First-principles data

Crystal, Space group, System, Functional, Remark, Surface energy [J/m2]
W2MoSi6, C2/m, "(100) surface, 11.7 Å film", r2SCAN+SOC, doubtful: it includes the strain energy of another functional's geometry, 2.60
CaSb2Zn2 (11-20) surface, P-3m1, film thickness 6.6 Å, DFT-PBE, doubtful: it includes the strain energy of another functional's geometry, 0.44